Calculated properties

With r2SCAN, we obtain for a single H atom inserted into amorphous Ta₅₀C₂₅N₂₅ (most stable site in one supercell, with Ta atoms at 1.90, 2.05 and 2.15 Å) (remark: a learned potential made the glass) a lowest of the three local vibrational mode (LVM) frequencies of H in the frozen host of 851 cm⁻¹, a frequency of the second-lowest of the three hydrogen vibrational modes with the host held fixed of 941 cm⁻¹ and a hydrogen vibrational wavenumber in the fixed host (highest of three modes) of 1452 cm⁻¹.
With LAK on r2SCAN geometries, we obtain for an O atom (bonded to 2 In and 2 Ga; 3.81 Å from the defect) at an O vacancy with two H 3.5 and 4.1 Å away (charge 0; as two H on metals; the missing O was bonded to 1 In and 2 Ga; the metals nearest to the vacant site are Ga at 2.0 Å, In at 2.0 Å, Ga at 2.3 Å, In at 3.0 Å and In at 3.5 Å) in a-InGaO (In:Ga = 1:2) (remark: such values missed their lab check; a learned potential made the glass) a ¹⁷O quadrupolar coupling constant C_Q of 0.95 MHz.